Calculated properties

| Formula | Space group | System | Method | Remark | me* [m₀] | experimental value |
|---|---|---|---|---|---|---|
| W2MoS4Se2 | P3m1 | uniaxial strain ε = +1% along [0001] | GFN1-xTB (tight binding) | - | 0.84 | - |
| TiCl4 | P2/c | - | rev-vdW-DF2 | doubtful | 3.72 | - |
| Sn4S7Se | P3m1 | - | r²SCAN+D3(BJ) | - | 0.36 | - |
| In5ScN6 | Cm | - | PBE | - | 0.07 | - |
| CsRbCd2F6 | Fm-3m | uniaxial strain ε = -1% along [111] | mBJ | - | 0.55 | - |
| TaNbN2 | Imm2 | - | PBEsol | - | 0.45 | - |
| La3Ti2N3O4 | I-4m2 | -1% uniaxial strain along [001] | PBE | - | 0.42 | - |
| Hf2ZrTiO8 | R3m | at a pressure of 8 GPa | r²SCAN | - | 2.56 | - |
| Cs2BaSnBr2Cl4 | I4/mmm | - | r²SCAN | - | 0.56 | - |
| TiO2(B) | C2/m | - | PBEsol | - | 2.01 | TiO2 (anatase, I41/amd): electron mass = 1 m_e (smallest effective mass, slightly oxygen-deficient) |
| GeSSe | - | sheet, constrained to the SnSSe lattice | LDA | doubtful: the gap is so narrow that the bands may be inverted | 0.32 | - |
| Ba2SnGeSe4 | - | sheet, constrained to the Ba2SnGeS4 lattice | GLLB-SC | doubtful: the gap is so narrow that the bands may be inverted | 0.18 | - |